r2SCAN gives shear displacement by [1-10] across the (112) plane in TiAl3 (titanium trialuminide) [I4/mmm] (interplanar spacing 2.29 Å at the slip plane) (remark: not checked against measurements) an unstable stacking energy, atoms relaxed laterally as well as along the fault normal of 735 mJ/m² and a u_max/u_slip on the γ-line, relaxed both normal to the plane and sideways of 0.65.

transition-state theory on ωB97M-V//r2SCAN+rVV10 gives the reaction O-H* + HfCp(OMe)3 → O-Hf(C5H5)(OMe)2* + MeOH (HfCp(OMe)3 = (cyclopentadienyl)trimethoxohafnium) on methylated a-SiO2 representing SiOCH, with surface densities of 2.8 nm⁻² for Si-CH3 and 1.4 nm⁻² for OH (1.45 nm² surface unit cell, gas-phase pressure of 10 Pa) (remark: not checked against measurements; one patch of a glass that a learned potential made; the slab may have a lower form) an Arrhenius activation energy for desorption of the gaseous product at 250 °C of 0.49 eV and a log10 of the desorption rate constant of the gaseous product in s⁻¹ at 250 °C of 12.2.

r2SCAN+rVV10 predicts that the reaction Mg(C5H5)2(g) + H* → MgC5H5* + C5H6(g) (exchange with a surface group; the molecule's C atom bonds to the surface group's H atom, and the rest of the molecule stays on the surface) at a surface In atom on H-covered InN(0001) (H on three top atoms in four, 1.30 nm² cell) has a zero-point correction to the activation barrier (from an intermediate) of -0.06 eV, a zero-point energy correction to the transition-state energy relative to the separated reactants of -0.04 eV, a zero-point energy correction to the adsorption energy before reaction of 0.03 eV and a ΔZPE of reaction (separated reactants → separated products) of 0.08 eV.

r2SCAN+rVV10 gives bis(cyclopentadienyl)dimethylhafnium adsorbed on a full inhibitor layer of butanethiol (bound by BuSH + OH* → C4H9S* + H2O; 3.3 per nm²) on amorphous HfO2 with 6.7 OH per nm² (1.19 nm² cell) (remark: not checked against measurements; one patch of a glass that a learned potential made) an adsorption energy for molecular (undissociated) adsorption, negative if favourable of -0.72 eV.

HSE06 gives H_O (one H on an O site) in amorphous Ga2O3 (average over sites) (remark: a learned potential made the glass; not checked against measurements) a minimum barrier for a single hop converting M–H to hydroxyl, q = +1 of 1.38 eV and an Ea,min of a single metal-to-metal H hop, q = +1 of 1.63 eV.

r2SCAN predicts that an In atom (bonded to 6 O; 2.91 Å from the defect) at interstitial H (charge +1; as a hydroxyl; nearest metals Ga at 2.4 Å, Zn at 2.5 Å, In at 2.9 Å, Zn at 2.9 Å and Zn at 3.0 Å) in low-density amorphous InGaZnO4 (5.24 g/cm³) (remark: not checked against measurements; a learned potential made the glass; includes a lasting rearrangement of the glass; without the cell's charged background, about 0.2 eV higher per unit of positive charge; with the core hole its sign may differ) has an initial-state ΔBE(In 1s) vs. the In mean in the defect-free film of 0.45 eV and an In 1s BE shift (initial state only, same atom, defective minus pristine) of 0.28 eV.

RPA+rSE@PBEsol//r2SCAN+rVV10 predicts that MoO2Cl2 on H-terminated Si0.5Ge0.5(100)-(2×1), with one H per dimer atom (0.82 intact molecules per nm²) (remark: not checked against measurements; one random arrangement of the alloy; at best metastable, as a reacted form is lower in r2SCAN+rVV10) has an adsorption energy, negative when adsorption is favourable of -0.55 eV.

ωB97M-V/SMD//B3LYP-D4 gives the aqueous cleavage of the Si-Cl bond of Si(OSiH3)(OH)2-Cl (a cluster model of SiO2 with leftover Cl) by HF (adduct-free direct alternative to the lowest reaction path identified, at 1 M etchant with 3 more explicit waters) (remark: this method missed its lab check) an activation free energy at 25 °C (largest rise from the reactants or any earlier minimum) of 47.1 kJ/mol.

HSE06 on r2SCAN geometries gives an O atom (bonded to 4 In; 3.77 Å from the defect) at interstitial H (charge -1; as a hydroxyl; nearest metals Ga at 2.4 Å, Ga at 2.7 Å, In at 2.7 Å, Ga at 2.8 Å and Ga at 3.1 Å) in amorphous indium gallium zinc oxide with an atomic ratio of In:Ga:Zn = 2:1:1 (remark: such values missed their lab check; a learned potential made the glass; the structure isn't a minimum in HSE06; it may ionize in a larger cell; metals trap two of the electrons, and in HSE06 such forms are almost never as stable as charge +1) a nuclear quadrupole coupling constant C_Q of ¹⁷O of -2.36 MHz.

PW6B95-D3(BJ)//ωB97X-D3(BJ) gives the gas-phase abstraction Si(CH3)3(N(CH3)2) + H → Si(CH2)(CH3)2(N(CH3)2) + H2 (remark: the same calculation in ωB97M-V missed its lab check on activation energies) a H(TS) − H(separated reactants) at 298 K on the doublet (S = 1/2) surface of 25.7 kJ/mol.

r2SCAN gives P substituting for Sc at the Σ5 (310)[001] symmetric tilt grain boundary in L1_2-Al3Sc (solute on the Sc site 1.5 Å away from the interface plane, boundary area of 1.06 nm² per solute atom) (remark: not checked against measurements; the solute relaxes over 1 Å off that site) a solute binding energy relative to a substitutional site in bulk Al3Sc, negative if bound of -1.57 eV.

r2SCAN predicts that an O atom (bonded to 4 In; 3.35 Å from the defect) at interstitial H (charge -1; as a hydroxyl; nearest metals In at 2.9 Å, In at 2.9 Å, In at 2.9 Å, In at 3.0 Å and In at 3.0 Å) in a-In2O3 (remark: such values missed their lab check; a learned potential made the glass; it may ionize in a larger cell; metals trap two of the electrons, and in HSE06 such forms are almost never as stable as charge +1; includes a lasting rearrangement of the glass; the sign means little, as η is near 1) has a nuclear quadrupole coupling constant C_Q of ¹⁷O of 2.46 MHz and an electric field gradient asymmetry parameter of 0.97.

r2SCAN+rVV10//rev-vdW-DF2 gives the reaction cyclo[C(CH2CH3)(SiH3)CHCHCHCH]* → cyclo[C(CH2CH3)(SiH2)CHCHCHCH]* + H* on Ni/Si-terminated NiSi(010) (axes b < a < c) (remark: the same calculation in rev-vdW-DF2 missed its lab check) a forward activation barrier from the adsorbed reactant of 0.10 eV and a transition-state energy relative to the gas-phase reactant of -3.13 eV.

transition-state theory on rev-vdW-DF2//r2SCAN+rVV10 gives the reaction TiCl2* → TiCl* + Cl* (further dissociation; following TiCl4 → TiCl3* + Cl* and then TiCl3* → TiCl2* + Cl*; the grafted Ti is bonded to four Ru of the surface) on bare Ru(0001) surface (1.01 nm² slab cell) (remark: not checked against measurements) a log₁₀ of the first-order rate constant for barrier crossing at 100 °C, in s⁻¹ of 3.4, a log₁₀ of the first-order rate constant for barrier crossing at 200 °C, in s⁻¹ of 5.4, a log₁₀ of the first-order rate constant for barrier crossing at 300 °C, in s⁻¹ of 6.6 and a log₁₀ of the first-order rate constant for barrier crossing at 400 °C, in s⁻¹ of 7.5.

r2SCAN+rVV10 predicts that the reaction HfCp(NMe2)3 → C11H22HfN3* + H* (by C-H scission; HfCp(NMe2)3 = (cyclopentadienyl)tris(dimethylamido)hafnium) at a full inhibitor layer of aniline (bound by aniline → C6H6N* + ½ H2; 2.0 per nm²) on bare W(110) surface (lateral cell area: 1.48 nm²) has a QTAIM charge of the reacting W atom at the transition state of 0.23 e, a QTAIM charge of the reacting C atom at the transition state of -0.33 e and a QTAIM charge of the reacting H atom at the transition state of -0.10 e.

r2SCAN+rVV10 predicts that the reaction Si-H* + Ru(cymene)(chd) → Si-Ru(cymene)(chd·H)* (Ru(cymene)(chd) = (1,3-cyclohexadiene)(p-cymene)ruthenium) on Si(100)-(2×1):H with one H per dimer atom (lateral cell area: 1.18 nm²) (remark: this method missed its lab check on barriers; a lower path may exist; crowded by its periodic images; the saddle covers only part of the step) has an activation energy from the adsorbed state of 1.47 eV.

r2SCAN predicts that LaPd2Al3 [P6/mmm] (cell and coordinates from the r²SCAN meta-GGA) has a ρλ along the a axis at constant λ of 10.7 ×10⁻¹⁶ Ω m², a c-axis ρ₀λ figure of merit in the constant-mean-free-path approximation of 15.4 ×10⁻¹⁶ Ω m² and a resistivity scaling figure of merit ρλ (constant-λ approximation, from orientation-averaged σ) of 11.9 ×10⁻¹⁶ Ω m².

r2SCAN + T-matrix and Boltzmann transport gives Ga on Zn's site in wurtzite ZnO [P63mc] (charge +1, no free-carrier scattering, 1e20 defects/cm³) (remark: this method missed its lab check on dopants that give free carriers; the defect's scattering is probably a little low) a ⟨τph-def⁻¹⟩ at 1.5 THz (IFC perturbation only) of 0.53 ns⁻¹, a ⟨τph-def⁻¹⟩ at 2 THz (IFC perturbation only) of 1.5 ns⁻¹, a ⟨τph-def⁻¹⟩ at 3 THz (IFC perturbation only) of 11 ns⁻¹ and a ⟨τph-def⁻¹⟩ at 4 THz (IFC perturbation only) of 16 ns⁻¹.

CCSD(T)//ωB97X-D3(BJ) gives the gas-phase dipolar dissociation e⁻ + GeH2(SiH3) → GeH2⁻ + SiH3⁺ + e⁻ (remark: not checked against measurements) a 0 K thermochemical threshold energy of 9.09 eV.

r2SCAN-D4//PBE0-D3(BJ) gives the gas-phase reaction SiCl3(NHtBu) → SiCl3 + NHtBu (remark: not checked against measurements) a bond dissociation enthalpy at 298 K of 400.9 kJ/mol.

r2SCAN gives Cl bound to the N vacancy in Ta2N (ditantalum nitride) [P-31m] (energetically most favorable N site) (remark: not checked against measurements; the lowest interstitial has a host atom off its site, which may take a high barrier to reach) a log10 of the vacancy-to-host-atom ratio at which half of the chlorine is trapped at 100 °C of -33.8, a log10 of the vacancy-to-host-atom ratio at which half of the chlorine is trapped at 400 °C of -18.9 and a log10 of the vacancy-to-host-atom ratio at which half of the chlorine is trapped at 800 °C of -11.9.

r2SCAN with semicore states predicts that a Ga atom (bonded to 4 O at 1.77 to 1.88 Å) (the higher in coupling of 2 such) in amorphous Ga-Zn mixed oxide with a molar Ga-to-Zn ratio of 5:1 (quenched sample no. 2, free of defects) (remark: such values missed their lab check; a learned potential made the glass) has a ⁷¹Ga quadrupolar coupling constant C_Q of -22.5 MHz.

RPBE predicts that palladium impurity at the CSL Σ3 (111)[1-10] symmetric tilt boundary in face-centred cubic copper (one impurity atom per 0.66 nm²) (remark: the same calculation in r2SCAN missed its lab check) has a solute segregation energy to the lowest-energy site from a substitutional site in bulk Cu (negative if bound) of 0.01 eV.

RPBE//r2SCAN+rVV10 predicts that the reaction HF(g) → HF(surface, split or whole) on hydroxylated monoclinic ZrO2(-111) with 4.5×10¹⁴ bridging OH/cm², after adsorbing 0.8×10¹⁴ HF/cm² (lateral cell area of 1.33 nm²) (remark: not checked against measurements; a rebuilt layer, which a real surface needn't reach) has an average ΔE of reaction over the coverage range from zero to the present coverage of -1.36 eV.

r2SCAN+rVV10 predicts that the reaction Hf(HCOO)* + F* + HCOOH(g) → Hf(HCOO)2* + HF(g) at a top Hf atom (originally bonded to 6 F) on a-HfF4 (lateral cell area of 1.39 nm²) (remark: not checked against measurements; one site of one small amorphous model) has a reaction energy for uptake of the ligand of -0.05 eV.

r2SCAN gives an O atom (bonded to 2 In and 1 Ga; 3.20 Å from the defect) at an O vacancy (charge +2; the missing O was bonded to 3 In and 1 Zn; nearest metals In at 2.4 Å, In at 2.5 Å, In at 2.6 Å, Zn at 2.8 Å and In at 3.5 Å) in amorphous In-Ga-Zn oxide (In:Ga:Zn = 3:1:2) (remark: such values missed their lab check; a learned potential made the glass) a nuclear quadrupole coupling constant C_Q of ¹⁷O of 5.19 MHz and an electric field gradient asymmetry parameter of 0.51.

r2SCAN+rVV10 predicts that Gd,Ge-codoped polar orthorhombic (Pca2_1) Hf0.5Zr0.5O2 with Gd on 12.5% and Ge on 6.25% of the cation sites and compensating vacancies on 3.12% of the O sites (relaxed lattice parameters and positions (zero stress), one Hf13Zr13Gd4Ge2O62 SQS, no configurational averaging) (remark: not checked against measurements) has a mean high-frequency relative permittivity of 4.71.

RPBE//r2SCAN+rVV10 predicts that the reaction Ti(OCH3)2* + CH3OH(g) → Ti(OCH3)3* + H* (on O) at a top Ti atom (originally bonded to 5 O) on bare rutile TiO2(110) (1.15 nm² cell) (remark: not checked against measurements; a state may be metastable; sensitive to the slab's thickness; the last uptake includes an O atom's return to its site) has a reaction energy for uptake of the ligand of -1.17 eV.

r2SCAN predicts that a Li interstitial defect in GaAs (gallium arsenide) (minimum-energy configuration at every charge state) has a relaxation volume in charge state +1 with the Fermi level at the valence band maximum of 9.6 Å3, a relaxation volume in charge state +1 with the Fermi level at the conduction band minimum of 27.3 Å3, a strain derivative of the defect formation energy, dE_f/dε, for biaxial tension in the (001) plane, q = +1, EF at the VBM of -50 meV/% and a linear coefficient of E_f(ε) for uniaxial stress in the [110] direction, ε > 0 in tension, charge state +1, εF at the VBM of -24 meV/%.

r2SCAN gives SrPdSn3 [I4mm] (cell and coordinates from the r²SCAN meta-GGA) a ρλ along the a axis at constant λ of 17.2 ×10⁻¹⁶ Ω m², a c-axis ρ₀λ figure of merit in the constant-mean-free-path approximation of 24.6 ×10⁻¹⁶ Ω m² and a resistivity scaling figure of merit ρλ (constant-λ approximation, from orientation-averaged σ) of 19.1 ×10⁻¹⁶ Ω m².

r2SCAN + Landauer transport predicts that the N-terminated rock-salt TaN(111) / fcc Ir(111) junction (listed from the bottom up, matched at 3:4 surface cells, strained by up to 0.5%, each crystal's close-packed rows turned from the last one's by 30°) (remark: this method missed its lab check on sharp joins of pure metals; an idealized interface) has a Sharvin-corrected specific resistance of 1.99 fΩ m², an average electron reflection probability R from the lower TaN side of 76.7 %, a mean probability of electron backscattering into the upper Ir for incidence from that side of 79.2 % and a G/A (Landauer) of 0.3919 ×10¹⁵ S/m².

ωB97M-V/SMD//B3LYP-D4 predicts that the first transition state in the aqueous cleavage of the Si-Si bond of Si(OH)3-SiH3 (a cluster model of silicon) by F⁻ (4 further explicit waters, etchant at 1 mol/L, associative path; at this point: Si-F forms) has a WBI of the Si–Si bond to the leaving group of 0.90, a central Si atomic charge (IAO) of 1.52 e, a q_IAO(leaving Si) of 0.32 e and a Wiberg bond order of the Si–F bond being formed of 0.21.